Calculated properties

Q: What does r2SCAN meta-GGA give for the (20-21) Nb₂SiC surface (P6₃/mmc, hexagonal)?
A: The surface energy per unit area is 2.16 J m⁻².

Task: estimate the r2SCAN meta-GGA result for the (001) surface plane of niobium beryllium silicide Nb₄₈BeSi₁₅ (P1, triclinic).
Answer: surface energy per unit area 2.52 J m⁻²

Task: estimate the r2SCAN meta-GGA result for the (01-18) surface plane of yttrium rhodium silicide Y₄Rh₉Si₅ (R-3m, rhombohedral).
Answer: surface energy per unit area 1.86 J m⁻²

Q: What does r2SCAN meta-GGA give for the (102) intermetallic Er₂Os surface (Pnma, orthorhombic)?
A: The surface energy per unit area is 1.21 J m⁻².

Q: What does r2SCAN meta-GGA give for the (100) intermetallic Mn₅Co₃ surface (Cmmm, orthorhombic)?
A: The surface energy per unit area is 2.31 J m⁻².

Task: estimate the r2SCAN meta-GGA result for the (121) Zn₈AlSi₇Sb₁₆ surface (I-4, tetragonal).
Answer: surface energy per unit area 0.72 J m⁻²

Q: What does r2SCAN meta-GGA give for the (001) surface plane of ruthenium iridium arsenide RuIr₈As₂₃ (Pm, monoclinic) (remark: may be polar)?
A: The surface energy per unit area is 1.25 J m⁻².

Task: estimate the r2SCAN meta-GGA result for the (103) intermetallic TiBe₄ surface (I4/mmm, tetragonal).
Answer: surface energy per unit area 2.45 J m⁻²

Q: What does r2SCAN meta-GGA give for the (110) surface plane of titanium tin oxide Ti₂Sn₃O₁₀ (P-42₁m, tetragonal)?
A: The surface energy per unit area is 0.98 J m⁻².

Q: What does r2SCAN meta-GGA give for the (0001) surface of CoMo17N36 (R3m)?
A: The surface energy per unit area is 1.91 J m⁻².

Q: What does DFT (PBEsol) give for the (111) intermetallic MgNiIn surface (Fddd, orthorhombic) (NM calculation)?
A: The surface energy per unit area is 1.19 J m⁻².

Q: What does r2SCAN meta-GGA give for the (103) BaPbBr₂F₂ surface (P4mm, tetragonal)?
A: The surface energy per unit area is 0.33 J m⁻².

Q: What does r²SCAN+rVV10 give for the (001) AgCuHgSnSe₄ surface (I-4, tetragonal)?
A: The surface energy per unit area is 0.52 J m⁻².

Task: estimate the r²SCAN+rVV10 result for the (10-12) surface of Zr5Sb3 (P63/mcm).
Answer: surface energy per unit area 1.38 J m⁻²

Task: estimate the r2SCAN meta-GGA result for the (211) fluorite-type radium difluoride surface.
Answer: surface energy per unit area 0.49 J m⁻²

Q: What does r2SCAN meta-GGA give for the (130) Zr₃BN surface (Cmcm, orthorhombic)?
A: The surface energy per unit area is 1.94 J m⁻².